DFT results

compound & symmetry & case & theory & remark & result \\
\hline
hexagonal close-packed Rh (0001) & - & 8.8 Å film & DFT-LDA & doubtful: it includes the strain energy of another functional's geometry & surface formation energy 2.64 J/m2 \\
triclinic Ge₃Si₁₃ & #1 & Al-on-Si substitution (Al_{Si}) (site 4 of 13), 1 in 26 & DFT (PBE) & doubtful: it includes the strain energy of another functional's geometry & energy of substitution 0.69 eV \\